Computed values

With B3LYP-D4/C-PCM with no outer waters, we obtain for [Ni(NO3)3(H2O)3]− in water (octahedral, triplet, ligand bound by 3 O; ligand, in any protonation state: nitrate) a d_min(Ni–O_ligand) of 2.092 Å, a longest bond length from Ni to the ligand's O of 2.099 Å and a Ni–O(water) bond distance of 2.076 Å.